Computed values

Formula, Space group, Case, Method, Result
FeBiO4, Cmmm, -, r2SCAN, cell parameter a 6.629 Å; b 6.786 Å; cell length c 3.228 Å
YInO3, P63cm, "Pb atom occupying an Y lattice site (site 2 of 2), on 1 of 6 sublattice sites", r2SCAN, cell parameter a 6.306 Å; cell length c 12.37 Å; average nearest-neighbor distance at the 7-coordinate dopant site 2.452 Å; relative change in volume per atom 1.058 %
Cu8In3Sn, Cm, -, PBEsol, cell parameter a 8.652 Å; b 4.995 Å; cell length c 8.589 Å
GeCu2O4, Fddd, "W substituting for Ge, 1 in 4", r2SCAN, cell parameter a 7.972 Å; b 7.958 Å; cell length c 9.905 Å; average nearest-neighbor distance at the 4-coordinate dopant site 1.798 Å; relative change in volume per atom 3.581 %